First-principles data

Calculations on Si-site As neighboring the C self-interstitial in 4H-silicon carbide (space group P63mc, no. 186) (4H polytype, charge 0, spin 1/2, on the hexagonal site of Si, about Cs symmetry, nucleus: C with 4 Si at 1.85 to 1.89 Å, 3.72 Å from the atom with the most spin, mean of 2 alike) with PBEsol on HSE06 geometries yield an isotropic ¹³C hyperfine coupling a of 25.4 MHz, an axial ¹³C hyperfine coupling b (A∥ = a + 2b) of 2.43 MHz and a net spin on the atom (in its Voronoi cell) of 0.026 electrons.